First-principles data

formula & case & method & remark & initial-state Ga 1s core-level shift (CLS) from the mean Ga binding energy in the defect-free film [eV] & Ga 1s BE shift (initial state only, same atom, defective minus pristine) [eV] \\
\hline
amorphous In-Ga oxide (In:Ga = 1:2) & Ga atom (bonded to 4 O; 3.92 Å from the defect) at an O vacancy (charge 0; the missing O was bonded to 3 Ga; nearest metals Ga at 1.6 Å, Ga at 1.7 Å, Ga at 2.3 Å, Ga at 2.9 Å and Ga at 3.1 Å) & DFT (r2SCAN) & not checked against measurements; a learned potential made the glass; with the core hole its sign may differ & 0.08 & -0.07 \\
non-crystalline Ga-Zn oxide of metal composition Ga:Zn = 1:1 & Ga atom (bonded to 4 O; 2.02 Å from the defect) at an O vacancy holding one H (charge +1; as H on metal; the missing O was bonded to 2 Ga and 1 Zn; nearest metals Ga at 1.6 Å, Ga at 2.0 Å, Zn at 2.5 Å, Zn at 3.1 Å and Zn at 3.3 Å) & DFT (r2SCAN) & not checked against measurements; a learned potential made the glass; without the cell's charged background, about 0.2 eV higher per unit of positive charge; with the core hole its sign may differ & 0.29 & 0.64 \\